First-principles data

ordered IrGe0.25Si0.75 (Pm)
functional: DFT-r2SCAN
total magnetic moment per atom: 0.0 Bohr magnetons per atom

YPd2Pt (P4/mmm)
functional: DFT-r2SCAN
total magnetic moment per atom: 0.0 Bohr magnetons per atom

Tl2PbCdSe4 (I222)
functional: r2SCAN+rVV10
total magnetic moment per atom: 0.0 Bohr magnetons per atom

K4SBr2 (R-3m)
functional: r2SCAN+rVV10
total magnetic moment per atom: 0.0 Bohr magnetons per atom

Na2HgBi (P4/mmm)
functional: DFT-r2SCAN
total magnetic moment per atom: 0.0 Bohr magnetons per atom

ScNbVB6 (P-6m2)
functional: DFT-r2SCAN
total magnetic moment per atom: 0.0 Bohr magnetons per atom

NaBiSnS4 (Pnma)
functional: DFT-r2SCAN
total magnetic moment per atom: 0.0 Bohr magnetons per atom

CaCu2O2 (I41/amd)
functional: DFT-PBE
total magnetic moment per atom: 0.0 Bohr magnetons per atom

inverse trirutile Cr2MoO6
functional: DFT-HSE06
total magnetic moment per atom: 0.0 Bohr magnetons per atom

iron(II) titanate (FeTiO3) (P1)
functional: r2SCAN+U+rVV10
total magnetic moment per atom: 0.6 Bohr magnetons per atom

Y2ZnS4 thiospinel
functional: DFT-r2SCAN
total magnetic moment per atom: 0.0 Bohr magnetons per atom

Rb2Te7 (R-3)
functional: r2SCAN+rVV10
total magnetic moment per atom: 0.0 Bohr magnetons per atom

orthorhombic perovskite yttrium indium oxide
functional: DFT-r2SCAN
total magnetic moment per atom: 0.0 Bohr magnetons per atom

cyanogen chloride (CNCl) (Pmmn)
functional: DFT-r2SCAN
total magnetic moment per atom: 0.0 Bohr magnetons per atom

NbPS (Immm)
functional: DFT-PBE
total magnetic moment per atom: 0.0 Bohr magnetons per atom

Mn2Ni2P2O (I4/mmm)
functional: r2SCAN+rVV10
total magnetic moment per atom: 0.0 Bohr magnetons per atom

BaYMn2O6 (Fm-3m)
functional: DFT-r2SCAN
total magnetic moment per atom: 0.7 Bohr magnetons per atom

spinel cobalt ferrite
functional: r2SCAN+rVV10
total magnetic moment per atom: 1.0 Bohr magnetons per atom
observed: saturation moment per atom = 0.529 μB (spinel, 0 K)

Ca2NiGe (Cmcm)
functional: DFT-r2SCAN
total magnetic moment per atom: 0.0 Bohr magnetons per atom

Tl3TaTe4 (I-43m)
functional: DFT-r2SCAN
total magnetic moment per atom: 0.0 Bohr magnetons per atom

NaZn4Sb3 (R-3m)
functional: r2SCAN+rVV10
total magnetic moment per atom: 0.0 Bohr magnetons per atom

Cs2RbBr3 (P4/mmm)
functional: r2SCAN+rVV10
total magnetic moment per atom: 0.0 Bohr magnetons per atom

Ba2MgCl6 (I4/m)
functional: r2SCAN+rVV10
total magnetic moment per atom: 0.0 Bohr magnetons per atom

Ba12Cr10B2O31 (C2)
functional: r2SCAN+U
total magnetic moment per atom: 0.0 Bohr magnetons per atom

CrPtAu (P4mm)
functional: DFT-PBE
total magnetic moment per atom: 0.0 Bohr magnetons per atom

Mn2TaO6 (P42nm)
functional: r2SCAN+U
total magnetic moment per atom: 0.8 Bohr magnetons per atom

FeVO2(OH)2 (Fdd2)
functional: r2SCAN+U
total magnetic moment per atom: 0.0 Bohr magnetons per atom

α-quartz silica (P3221)
functional: r2SCAN+rVV10
total magnetic moment per atom: 0.0 Bohr magnetons per atom

OsOF2 (Cmc21)
functional: r2SCAN+rVV10
total magnetic moment per atom: 0.0 Bohr magnetons per atom

BaAg2TiSe4 (I222)
functional: DFT-r2SCAN
total magnetic moment per atom: 0.0 Bohr magnetons per atom

Ge5Sb4I10 (P-3m1)
functional: r2SCAN+rVV10
total magnetic moment per atom: 0.0 Bohr magnetons per atom

HoNiSb2 (P4/nmm)
functional: DFT-r2SCAN
remark: 4f moments left out
total magnetic moment per atom: 0.0 Bohr magnetons per atom